Calculated properties

crystal, symmetry, theory, result
Cd2SiS4, I-42m, r²SCAN+rVV10, bulk modulus K 39 GPa
SrAgNpTe3, P2_1/m, r²SCAN+rVV10, magnetization 0.24 T